First-principles data

orthorhombic AgBi3O4Cl2 [Amm2, no. 38]
functional: r²SCAN, static, by perturbation theory
static d for like polarisations in the best direction: 4.53 pm/V
powder's static d: 3.04 pm/V

monoclinic CsAlH5As3O12 [Cc, no. 9]
functional: r²SCAN, static, by perturbation theory
static d for like polarisations in the best direction: 0.33 pm/V
powder's static d: 0.24 pm/V

triclinic Ta2H7SiAs3O18 [P1, no. 1]
functional: r²SCAN, static, by perturbation theory
static d for like polarisations in the best direction: 3.04 pm/V
powder's static d: 2.16 pm/V